Computed values

A pair made of a Sc-for-Hf substitution and a Sr-for-Hf substitution (Sc_Hf–Sr_Hf) in ordered Hf0.5Zr0.5O2 (Pc, monoclinic) (polar orthorhombic phase, Hf and Zr in alternate (001) planes, charge -1, atom: Sr with 8 O at 2.34 to 2.92 Å, part of the defect) was studied in HSE06 ΔSCF on r2SCAN geometries (remark: such values missed their lab check, which had only other elements), where its core-level Sr 3d binding-energy shift (relative to Sr on Hf's site at charge -2) equals 1.19 eV.